Calculated properties

Ga6Te3SeS2, two-dimensional crystal; DFT-PBE (remark: doubtful); ionization potential: 5.52 eV
CaMg2Bi2(0001) surface (space group P-3m1, No. 164), d_slab = 15.2 Å; MACE-MPA-0 (machine-learned potential); surface energy per unit area: 0.45 J m-2
RuSeTe(1 0 0) surface (space group Pmn21, No. 31), d_slab = 9.8 Å; PET-OMAD-S (machine-learned potential); surface energy per unit area: 1.17 J m-2
MgAl2S2Se2 (space group R-3m, No. 166), I replacing Se, doped with 12.5% iodine, biaxially strained by -2.4% in the ordered crystal's own (0001) plane; DFT-HSE06; calculated largest spacing between adjacent energy levels near the Fermi level: 0.774 eV; calculated energy separation between the highest filled and lowest empty states: 0.000 eV
rutile SnO2(0 0 1) surface (space group P42/mnm, No. 136), d_slab = 4.8 Å; DFT-PBEsol; average nearest-neighbour interatomic distance: 1.973 Å; slab thickness d between the centres of the outermost atoms: 3.406 Å; minimum nearest-neighbour distance: 1.959 Å
SrCa2Hg3 (space group P-3m1, No. 164); DFT-PBE (remark: doubtful: it includes the strain energy of another functional's geometry); ΔEf: -0.52 eV/atom
HfTiO4 (space group P21212), (010) surface, 5.1 Å film; rev-vdW-DF2; conduction band minimum below the vacuum level: 4.07 eV
TiRuNb2O8 (space group C222, No. 21); DFT-PBEsol; atomic volume: 11.5 Å³/atom
ordered MoSe0.5S1.5, In replacing Mo (next to 4 S and 2 Se) in a sheet, doped with 25% indium; rSCAN; work function: 5.67 eV
C54 TiSi2 (space group Fddd), (001) surface, 8.5 Å film; PET-MAD-S 1.6 (machine-learned potential); surface energy per unit area: 1.95 J m-2
Nb4SiTe4 (space group Pbam, No. 55), two-dimensional crystal, 2 ML; DFT-HSE06 (remark: doubtful: the step to a band edge, which was taken from another method's bands, may not hold here); calculated VBM–CBM gap: 0.22 eV
LaYAl2O6 (space group Imm2, No. 44), Sc replacing La, 1-in-4 replacement; AM05; calculated largest spacing between adjacent energy levels near the Fermi level: 3.838 eV; calculated energy separation between the highest filled and lowest empty states: 3.838 eV